DFT results

| compound | system | functional | remark | result |
|---|---|---|---|---|
| NbCl5 adsorbed on Si-terminated NbSi2(10-12) precovered with 16.9 Nb per nm² | 1.53 nm² cell | rev-vdW-DF2 | this method missed its lab check on clean surfaces; the surface itself rearranges; the layer rearranges into a lower form than its reference; an adsorbed state may be short-lived; it may split as it lands; the layer is metastable | ΔE_ads (negative for stable adsorption) -6.78 eV |
| CH3CH(CH3)OH* on Ir(111) bearing 2.5 pre-adsorbed N,N′-dimethylacetamidinate (Me-amd) ligands per nm² | 1.61 nm² cell, Me-amd: N,N'-dimethylacetamidinate | r2SCAN+rVV10//rev-vdW-DF2 | the same calculation in rev-vdW-DF2 missed its lab check on clean surfaces | ΔE_ads (negative for stable adsorption) -0.87 eV |
| MoCl4 adsorbed on Mo(321) precovered with 10.8 H per nm² | 1.11 nm² cell | r2SCAN+rVV10//rev-vdW-DF2 | the same calculation in rev-vdW-DF2 missed its lab check on clean surfaces; an adsorbed state may be short-lived; it may split as it lands | ΔE_ads (negative for stable adsorption) -4.88 eV; change in E_ads with respect to the pristine surface (positive = less strongly bound) 1.33 eV |
| CH3OH on Ru(0001) with 5.9 preadsorbed CO per nm² | in-plane cell area 1.02 nm² | optB88-vdW//rev-vdW-DF2 | the same calculation in rev-vdW-DF2 missed its lab check on clean surfaces | ΔE_ads (negative for stable adsorption) -1.07 eV; change in E_ads with respect to the pristine surface (positive = less strongly bound) -0.28 eV |
| atomic F adsorbed on Si-terminated Mo3Si(110) precovered with 14.8 F per nm² | in-plane cell area 1.35 nm² | rev-vdW-DF2 | this method missed its lab check on clean surfaces; the surface itself rearranges; the layer has a lower arrangement that the search missed; may include a further rebuilding of the surface | ΔE_ads (negative for stable adsorption) -4.62 eV |
| HCOOH adsorbed on Rh(111) precovered with 1.9 (MeCp) per nm² | 1.57 nm² cell | optB88-vdW//rev-vdW-DF2 | the same calculation in rev-vdW-DF2 missed its lab check on clean surfaces | ΔE_ads (negative for stable adsorption) -0.69 eV |
| Al(CH3CH(CH2)CH3)3 adsorbed on Al/Ni-terminated NiAl(110) precovered with 1.8 acac per nm² | 1.64 nm² cell, acac: acetylacetonate | optB88-vdW//rev-vdW-DF2 | the same calculation in rev-vdW-DF2 missed its lab check on clean surfaces | ΔE_ads (negative for stable adsorption) -1.53 eV |
| SiMe3Cl adsorbed on GaN(0001), with H on three in four of the top Ga atoms | intact molecule, surface coverage 0.95 nm^-2 | RPBE-D3//r2SCAN+rVV10 | not checked against measurements; the slab has an unscreened polarization field; at best metastable, as a reacted form is lower in r2SCAN+rVV10; a bond of the surface opens | binding energy to the surface (negative if bound) -0.82 eV |
| CH4 over fluorinated c-In2O3(111) (bixbyite, 10.1 F per nm²) | intact molecule, surface coverage 0.56 nm^-2 | rev-vdW-DF2//r2SCAN+rVV10 | not checked against measurements; one of several forms of this termination | binding energy to the surface (negative if bound) -0.20 eV |
| SiH2I2/Si-terminated NiSi2(111) with an I precoverage of 6.1 nm⁻² | in-plane cell area 1.15 nm² | optB88-vdW//rev-vdW-DF2 | the same calculation in rev-vdW-DF2 missed its lab check on clean surfaces | ΔE_ads (negative for stable adsorption) -0.67 eV; change in E_ads with respect to the pristine surface (positive = less strongly bound) -0.02 eV |
| atomic N adsorbed on bare amorphous Al2O3 | coverage 0.90 per nm² | HSE06-D3//r2SCAN+rVV10 | not checked against measurements; one small patch, and a learned potential made the glass | binding energy to the surface (negative if bound) -1.26 eV; binding energy relative to ½ N2 (negative = more stable than ½ N2) 3.64 eV |
| CuCl adsorbed on θ-CuAl2(101) (Al/Cu-terminated) | - | rev-vdW-DF2 | this method missed its lab check | ΔE_ads (negative for stable adsorption) -3.48 eV; formation energy referenced to solid Cu and gas-phase HCl and H2 -1.39 eV |
| Sn(NMe2)4 adsorbed on Si(100)-(2×1), with one NH2 and one H on each dimer, and every NH2 on the same side of the row | intact molecule, surface coverage 0.85 nm^-2 | ωB97M-V//r2SCAN+rVV10 | not checked against measurements | binding energy to the surface (negative if bound) -0.88 eV |
| hexafluoroacetylacetone (enol) adsorbed on bare In0.5Ga0.5As(110) | coverage 0.69 per nm², intact | HSE06-D3//r2SCAN+rVV10 | the same calculation in r2SCAN+rVV10 missed its lab check; the alloy is an ordered stand-in | binding energy to the surface (negative if bound) -1.11 eV |
| SiH3CH3 adsorbed on the Si-terminated (112) surface of tetragonal MoSi2 precovered with Si at 16.9 nm⁻² | in-plane cell area 1.24 nm² | rev-vdW-DF2 | this method missed its lab check on clean surfaces; the surface itself rearranges; the layer rearranges into a lower form than its reference; the layer has a lower arrangement that the search missed | ΔE_ads (negative for stable adsorption) -0.37 eV; change in E_ads with respect to the pristine surface (positive = less strongly bound) -0.06 eV |
| H2O2 on unpassivated, bare Cu(100) | intact molecule, surface coverage 0.99 nm^-2 | r2SCAN+rVV10 | this method missed its lab check; at best metastable, as a reacted form is lower in r2SCAN+rVV10 | binding energy to the surface (negative if bound) -0.62 eV |
| SiHMe3 adsorbed on bare rutile TiO2(110) | intact molecule, surface coverage 0.87 nm^-2 | rev-vdW-DF2//r2SCAN+rVV10 | not checked against measurements; depends on the slab's thickness; at best metastable, as a reacted form is lower in r2SCAN+rVV10 | binding energy to the surface (negative if bound) -0.81 eV |
| ZnEt2 adsorbed on fluorinated monoclinic ZrO2(001), with 7.5 bridging F per nm² | intact molecule, surface coverage 0.93 nm^-2 | RPBE-D3//r2SCAN+rVV10 | not checked against measurements | binding energy to the surface (negative if bound) -0.72 eV |
| acetylacetone (enol) adsorbed on hydroxylated tetragonal SrTiO3(001), SrO-ended, with 3.3 OH that bridge two Sr and 3.3 lattice OH per nm² | intact molecule, surface coverage 0.83 nm^-2 | HSE06-D3//r2SCAN+rVV10 | not checked against measurements; the real surface's reconstruction is left out; the surface is metastable, as it has a lower form; at best metastable, as a reacted form is lower in r2SCAN+rVV10; a bond of the surface opens | binding energy to the surface (negative if bound) -1.50 eV |
| GeH4 adsorbed on hydroxylated β-Ga2O3(010), with 5.8 terminal OH and 5.8 bridging OH per nm² | coverage 0.73 per nm², intact | HSE06-D3//r2SCAN+rVV10 | not checked against measurements | binding energy to the surface (negative if bound) -0.38 eV |
| CH3 adsorbed on Si-terminated PtSi(011) (axes b < a < c) precovered with 4.4 PF3 per nm² | in-plane cell area 1.58 nm² | r2SCAN+rVV10//rev-vdW-DF2 | the same calculation in rev-vdW-DF2 missed its lab check on clean surfaces; the layer rearranges into a lower form than its reference; an adsorbed state may be short-lived; the search may have missed a lower arrangement of the layer | ΔE_ads (negative for stable adsorption) -2.97 eV; change in E_ads with respect to the pristine surface (positive = less strongly bound) 0.11 eV |
| SiMe4 adsorbed on 4H-SiC(0001), with one H on each top Si atom | intact molecule, surface coverage 1.02 nm^-2 | RPBE-D3//r2SCAN+rVV10 | not checked against measurements | binding energy to the surface (negative if bound) -0.31 eV |
| EtOH adsorbed on bare WC(0001), ending in W | intact molecule, surface coverage 1.14 nm^-2 | rev-vdW-DF2 | the same calculation in r2SCAN+rVV10 missed its lab check | binding energy to the surface (negative if bound) -0.96 eV |
| MgCp2 adsorbed on bare cubic TaN(100), distorted | intact molecule, surface coverage 0.65 nm^-2 | vdW-DF2 | the same calculation in r2SCAN+rVV10 missed its lab check; partly dissociated, with a bond stretched by over 18%; the thin slab distorts; the surface is metastable, as it has a lower form | binding energy to the surface (negative if bound) -0.73 eV |